Computed values

Sc6AlN7 [Immm] by optB86b-vdW (remark: doubtful: the gap is so narrow that the bands may be crossed or inverted) => calculated E_gap 0.13 eV
Y3CuZrS7 [P6_3mc] by HSE06 => calculated E_gap 2.65 eV
Tl6MoO12 [R-3] by PBEsol => lowest optical phonon frequency at Γ (imaginary shown as negative) -81.61 cm^-1
SnSiS2Te2 [P2_1] by rVV10 => volume 31.8 Å³ per atom
InGaAlBSb4 [I-4] by r2SCAN => volume 27.3 Å³ per atom
InAl3P3Sb [Amm2] by HSE06 => calculated minimum direct energy gap 0.745 eV, directionally averaged hole effective mass (harmonic mean) 0.228 m_0
AgIn2AsS2 [I-4m2] by LDA => volume 24.8 Å³ per atom
CuAl2AsS2 [I-4m2] by r2SCAN => formation enthalpy -0.83 eV atom⁻¹
ScAlNb2O8 [P2] by HSE06 => calculated E_gap 4.72 eV
Al2SnTe [I-42d] by PET-OMAD-S (machine-learned potential) => bulk elastic modulus 44 GPa
Rb2AgAsF6 [Fm-3m], at the lattice parameters of Rb2NaAsF6 by GW (G0W0@PBE) => calculated E_gap 4.16 eV
Ga3AlN3As [P3m1], +3.6% [1-100]/[11-20] shear strain by r2SCAN (remark: without LO-TO splitting) => highest-frequency Γ mode without LO–TO splitting 647 cm^-1
Lu2OSeF2 [R-3m], +2% biaxial strain in the (11-20) plane, other dimensions held by HSE12+SOC => calculated E_gap 3.73 eV
NaO [P42/mnm] by HSE06 => crystallographic density Dx 2.125 g/cm³, mean distance to the closest neighbouring atom 1.890 Å, lattice parameter along the a axis 5.422 Å, unit-cell edge length c 4.146 Å, mean distance d_avg of the 4 nearest atoms from the Na site 2.276 Å [expt.: NaO (hexagonal, P-62m): density = 2.6 g/cm³]
Cd5OTe4 [I-4m2] by PBEsol => conduction-band effective mass 0.04 m_0
BaSr3Bi2O [Immm] by LDA => conduction-band effective mass 0.08 m_0